Task: estimate the SCAN result for Mg₃S₂Se (P6̄m2).
Answer: formation energy -1.50 eV/atom

Task: estimate the r2SCAN+D3(BJ) result for zirconium(IV) selenide (I4₁/amd).
Answer: formation energy -1.43 eV/atom

Task: estimate the DFT (LDA) result for Cd₂Se₃Sn₂Te (P4/mmm).
Answer: formation energy -0.36 eV/atom

Task: estimate the DFT-PBE result for O₄VW (Cmmm) (remark: not the ground state; doubtful: it includes the strain energy of another functional's geometry).
Answer: formation energy -2.17 eV/atom

Task: estimate the DFT-PBEsol result for NiPt₄Si₅ (P3m1) (remark: doubtful: it includes the strain energy of another functional's geometry).
Answer: formation energy -0.50 eV/atom

Task: estimate the DFT (r2SCAN) result for C₂Mo₃N₄Nb₃ (P3̄m1).
Answer: formation energy -0.49 eV/atom

Task: estimate the DFT-PBE result for O₄TiZr (P4̄m2).
Answer: formation energy -3.10 eV/atom
In the lab, O4TiZr (Pbcn) shows a formation enthalpy of -2024.1 kJ/mol (298 K).

Q: What does DFT-PBE give for Fe₃NRu (C2)?
A: The formation energy is 0.22 eV/atom.